Within r2SCAN, TiGeO₄ (Cmmm, No. 65) (temperature: 300, grain: 20) is found to have a maximum directional lattice thermal conductivity at 300 K from the Boltzmann transport equation with r2SCAN of 29.31 W m⁻¹ K⁻¹, a mean κ_lat at 300 K with no phonon–isotope scattering (r2SCAN phonon BTE) of 19.75 W m⁻¹ K⁻¹, a fractional four-phonon contribution to the inverse lifetime of heat-carrying phonons at 300 K from Boltzmann transport theory at the r2SCAN level of 7 % and a phonon mean free path at which the normalized cumulative κ_L reaches 0.5 (BTE with r2SCAN, T = 300 K) of 23.2 nm.
Within r2SCAN, MgRh₄Al₃ (P4/mmm, No. 123) is found to have a volume of 13.5 Å³ per atom.
Rb₂ZrS₄ (Pbca, No. 61) was studied in r2SCAN+rVV10 (remark: without LO-TO splitting), where its highest optical phonon frequency at Γ equals 494 cm⁻¹.
BiBrF₂ (P2₁/m, No. 11) was studied in r2SCAN+rVV10, where its density ρ equals 7.47 g/cc and its cohesive energy E_c equals 3.47 eV atom⁻¹.
Within r2SCAN, Li2MgPd (Fm-3m) is found to have a spectral width of the hyperbolic region of 0.00 eV, a chroma in the L*a*b* color space of 13, a perceptual lightness L* of 90, a red–green coordinate a* of 3, a b* color value (+ yellow, − blue) of 12 and a minimum ħω_p over polarizations of 6.78 eV.
PaZrTc2 (Fm-3m) was studied in r2SCAN, where its thermal pressure coefficient at 300 K (r2SCAN) equals 3.09 MPa/K.
Tl₄MgTe₃ (I4/mcm, No. 140) was studied in HSE06 with spin-orbit coupling, where its HSE06+SOC band gap equals 0.24 eV, its signed inversion gap at the HSE06 level (positive if normal, negative if inverted) equals -0.57 eV and its topological gap (HSE06) equals 0.24 eV.
Within HSE06, A-type yttrium sesquioxide (P3̄m1, No. 164) is found to have a static relative permittivity of 19.1. Experimentally, Y2O3 (Ia-3) has a static permittivity of 15 (approximate value).
Within r2SCAN, BeAl3ThO3(BO3)3 (R32) is found to have a calculated min. direct gap of 4.14 eV.
Within r2SCAN, VCoP (Pnma) is found to have a volume of 11.4 Å³ per atom.
Within r2SCAN, ThPt2Be2 (I4/mmm) is found to have a volume of 16.0 Å³ per atom.
Mg₂InN (P6₃/mmc, No. 194) was studied in r2SCAN, where its formation energy from the elements equals -0.56 eV atom⁻¹.